First-principles data

| crystal | symmetry | system | theory | remark | electron affinity χ [eV] |
|---|---|---|---|---|---|
| Au2O3 | Fdd2 | (010) surface, 12.8 Å film | HSE06@PBE | doubtful: the step to a band edge, which was taken from another method's bands, may not hold here | 6.39 |
| Se1 Sn2 Te1(11-20) | R-3m | 8.7 Å film | HSEsol | - | 3.90 |
| Ag1 Al3 Cu2 O6(100) | C2/m | 19.4 Å film | PBEsol | - | 5.04 |
| MgGeP2 (magnesium germanium phosphide) | Pna21 | (010) slab, 4.1 Å film | PBE | - | 4.14 |